DFT results

| Crystal | Symmetry | System | Method | Remark | Result |
|---|---|---|---|---|---|
| NiBrI | R3m | - | MACE-MPA-0+D3(BJ) (machine-learned potential) | - | shear modulus (Hill average) 12.06 GPa; Young's modulus (Hill average) 30.71 GPa; elastic constant C11 67.79 GPa; elastic constant C12 26.43 GPa; elastic constant C13 4.75 GPa; elastic constant C33 26.45 GPa |
| AlYN$_2$ | P4/mmm | - | PW91 | - | calculated smallest direct gap 0.318 eV |
| ordered Ge$_{0.5}$Si$_{0.5}$O$_2$ | P6$_3$mc | P = 5 GPa | DFT (PBE) | - | calculated band gap 4.40 eV |
| Li$_5$PS$_4$Cl$_2$ | Amm2 | biaxially strained by -1% in the (001) plane | PET-OMAD-S (machine-learned potential) | - | energy relative to the unstrained cell 0.746 meV/atom; mean in-plane stress, positive in tension -0.673 GPa |
| HgZnSe2 | P3m1 | +3% shear strain between [11-20] and [1-100] | MACE-MPA-0+D3(BJ) (machine-learned potential) | without LO-TO splitting | highest zone-center phonon 202 cm⁻¹ |
| KScZr2O6 | Pmm2 | - | PBE+U | - | electron effective mass 0.89 electron masses |
| InGa$_6$YN$_8$ | C2/m | P = 12 GPa | DFT (PBE) | - | density of states within about 0.4 eV of the Fermi level 0.032 states/eV per atom |
| Al$_4$CaSrSi$_4$ | P2/m | biaxially strained by -1% in the (001) plane | DFT (PBE) | - | lattice constant a 7.145 Å; lattice constant b 4.152 Å; lattice constant c 7.307 Å; density 2.666 g/cm³; mean distance to the nearest neighbour 2.617 Å; shortest distance from Al to its first shell of neighbours 2.493 Å |